Computed values

Rb2HfBr6 (Fm-3m) by DFT-HSE06 → calculated minimum direct energy gap 4.427 eV
A15 Ti3Pt, -2% biaxial strain in the (111) plane by DFT-PBEsol → lowest ω_opt(Γ) (< 0 if imaginary) 116.3 cm-1
RhPt2Ga2 (P-3m1) by SevenNet-l3i5 (machine-learned potential) → C11 215.9 GPa, C12 156.5 GPa, C13 137.4 GPa, C33 226.4 GPa, C44 7.62 GPa
TiPd7 (Fm-3m) by PET-OMat-S (machine-learned potential) → Hill-averaged shear modulus GH 55.72 GPa, Hill-averaged Young's modulus 150.3 GPa, C11 207.3 GPa, C12 144.3 GPa, C44 81.61 GPa, Hill-averaged Poisson ratio 0.348
ScZr4Al (Cmmm) by DFT-PBEsol (remark: without LO-TO splitting) → highest Γ-point phonon frequency 239 cm-1
HfMn4Zn (F-43m) by MACE-MPA-0 (machine-learned potential) → formation energy per atom -0.12 eV per atom
Ti2Pt2SnSi (P-4m2) by LAK (remark: doubtful: it includes the strain energy of another functional's geometry) → energy relative to the composition-weighted average of TiPtSn and TiPtSi in their F-43m forms 32.38 meV atom⁻¹
Pb2Zn2Se3Te (R3m), on the lattice of Cd2Zn2Se3Te by DFT-r2SCAN → lowest ω_opt(Γ) (< 0 if imaginary) -47.03 cm-1
TiIrRhCd (I-4m2), on the lattice of TiIrRhIn by DFT-HSE06 → average DOS within approximately ±0.2 eV of the Fermi level 0.318 states/eV per atom, average vF 7.323 10⁵ m/s
MgZrIrRh (F-43m) by DFT-r2SCAN → average DOS within approximately ±0.2 eV of the Fermi level 0.210 states/eV per atom, average vF 4.567 10⁵ m/s, direction-averaged ωp 2.595 eV, mean ρ0 × λ over crystal directions 40.55 10⁻¹⁶ Ω m²
V3Nb3Pt2 (R32) by SevenNet-0 (machine-learned potential) → C44 38.95 GPa, Hill-averaged Poisson ratio 0.416, vL (polycrystal) 4.803 km/s, polycrystalline transverse sound velocity 1.819 km/s, Debye temperature from elastic constants 244.6 K
TaCu2 (P63/mmc) by PET-OMat-S (machine-learned potential) → Hill-averaged shear modulus GH 26.22 GPa, Hill-averaged Young's modulus 74.85 GPa, C11 219.4 GPa, C12 207.1 GPa, C13 91.16 GPa, C33 328.1 GPa